First-principles data

CaCd2Sb2 (P-3m1) was studied in r²SCAN (remark: without LO-TO splitting), where its highest optical phonon frequency at Γ equals 166 cm^-1.
Within GGA-PBEsol, Li₂CuSb (F-43m, #216) (remark: without LO-TO splitting) is found to have a highest optical phonon frequency at Γ of 367 cm^-1.